B1 Ba3 O3 Sb1 in P63/mmc
functional: Boltzmann equation in r²SCAN+rVV10
coherence fraction κ_C/(κ_P + κ_C) at room temperature from r2SCAN BTE calculations: 6.09 %
ratio of largest to smallest principal lattice thermal conductivity at room temperature from the phonon Boltzmann equation at the r²SCAN level: 1.15
lattice thermal conductivity along the least conductive direction at room temperature (dispersion-corrected r2SCAN): 1.89 W/(m·K)
r2SCAN Boltzmann-equation mean phonon linewidth relative to frequency at room temperature: 2.95 %
orientation-averaged phonon thermal conductivity at room temperature from r²SCAN Boltzmann transport calculations: 2.07 W/(m·K)

Sn2SiSe6 in C2/c
functional: Boltzmann equation in r²SCAN+rVV10
coherence fraction κ_C/(κ_P + κ_C) at room temperature from r2SCAN BTE calculations: 29.04 %
ratio of largest to smallest principal lattice thermal conductivity at room temperature from the phonon Boltzmann equation at the r²SCAN level: 1.78
smallest principal value of the lattice thermal conductivity tensor at room temperature from the Boltzmann transport equation with r²SCAN: 0.37 W/(m·K)
r2SCAN Boltzmann-equation mean phonon linewidth relative to frequency at room temperature: 4.06 %
orientation-averaged phonon thermal conductivity at room temperature from r²SCAN Boltzmann transport calculations: 0.47 W/(m·K)

Zn2SnGeP4 in I-4
functional: Boltzmann equation in r²SCAN+rVV10
coherence fraction κ_C/(κ_P + κ_C) at room temperature from r2SCAN BTE calculations: 0.00 %
ratio of largest to smallest principal lattice thermal conductivity at room temperature from the phonon Boltzmann equation at the r²SCAN level: 1.03
smallest principal value of the lattice thermal conductivity tensor at room temperature from the Boltzmann transport equation with r²SCAN: 33.72 W/(m·K)
r2SCAN Boltzmann-equation mean phonon linewidth relative to frequency at room temperature: 0.60 %
orientation-averaged phonon thermal conductivity at room temperature from r²SCAN Boltzmann transport calculations: 34.36 W/(m·K)

As1 In1 Mg2 N4 in Pmn21
functional: Boltzmann equation in r²SCAN
coherence fraction κ_C/(κ_P + κ_C) at room temperature from r2SCAN BTE calculations: 0.42 %
ratio of largest to smallest principal lattice thermal conductivity at room temperature from the phonon Boltzmann equation at the r²SCAN level: 1.31
smallest principal value of the lattice thermal conductivity tensor at room temperature from the Boltzmann transport equation with r²SCAN: 30.02 W/(m·K)
mean fractional phonon linewidth ⟨Γ/ω⟩ at room temperature from r²SCAN: 0.5 %
r²SCAN-calculated mean κ_ph at room temperature: 36.19 W/(m·K)

CrAsSe3 in C2/m
functional: Boltzmann equation in r²SCAN+rVV10
coherence fraction κ_C/(κ_P + κ_C) at room temperature from r2SCAN BTE calculations: 2.98 %
mean phonon Γ/ω (r2SCAN+vdW, 300 K): 1.2 %

CuCdAlTe3 in Cm
functional: Boltzmann equation in r²SCAN+rVV10
coherence fraction κ_C/(κ_P + κ_C) at room temperature from r2SCAN BTE calculations: 0.98 %
ratio of largest to smallest principal lattice thermal conductivity at room temperature from the phonon Boltzmann equation at the r²SCAN level: 1.27
smallest principal value of the lattice thermal conductivity tensor at room temperature from the Boltzmann transport equation with r²SCAN: 5.00 W/(m·K)
r2SCAN Boltzmann-equation mean phonon linewidth relative to frequency at room temperature: 1.46 %
r²SCAN+rVV10 κ_l,avg at room temperature: 5.54 W/(m·K)

calcium tellurate in Pbcn
functional: Boltzmann equation in r²SCAN
coherence fraction κ_C/(κ_P + κ_C) at room temperature from r2SCAN BTE calculations: 5.23 %
ratio of largest to smallest principal lattice thermal conductivity at room temperature from the phonon Boltzmann equation at the r²SCAN level: 1.82
smallest principal value of the lattice thermal conductivity tensor at room temperature from the Boltzmann transport equation with r²SCAN: 4.24 W/(m·K)
r2SCAN Boltzmann-equation mean phonon linewidth relative to frequency at room temperature: 1.53 %
r²SCAN-calculated mean κ_ph at room temperature: 5.65 W/(m·K)

Ga4 Sb2 Sn1 Te1 in I-42m
functional: Boltzmann equation in r²SCAN+rVV10
coherence fraction κ_C/(κ_P + κ_C) at room temperature from r2SCAN BTE calculations: 1.04 %
ratio of largest to smallest principal lattice thermal conductivity at room temperature from the phonon Boltzmann equation at the r²SCAN level: 1.11
smallest principal value of the lattice thermal conductivity tensor at room temperature from the Boltzmann transport equation with r²SCAN: 13.39 W/(m·K)
r2SCAN Boltzmann-equation mean phonon linewidth relative to frequency at room temperature: 0.74 %
orientation-averaged phonon thermal conductivity at room temperature from r²SCAN Boltzmann transport calculations: 14.39 W/(m·K)